We ran DFT-PBEsol on ordered HgSn₀.₅Si₀.₅As₂ (space group I4̄) (remark: without LO-TO splitting) and found that its highest Γ-point phonon frequency is 357 1/cm.
We ran optB86b-vdW on a bismuth atom occupying a selenium lattice site in BaAg₂SiSe₂Te₂ (space group C2) (1 of 8 replaced) and found that its computed largest energy gap near the Fermi level is 0.328 eV and its computed energy gap between occupied and unoccupied states is 0.000 eV.
We ran DFT-r2SCAN on Mg5TiIr6 (space group Immm) and found that its DOS within ~0.4 eV of E_F is 0.475 states/eV per atom.
We ran DFT-r2SCAN on neutral antisite yttrium on the calcium sublattice (next to 3 Ca, 12 Ni and 1 Y) in Ca₃YNi₈ (space group Cm) (cell size N_atoms = 36) and found that its mean outward NN displacement Δr around the defect is -0.013 angstrom and its maximum atomic displacement in the host lattice is 0.059 angstrom.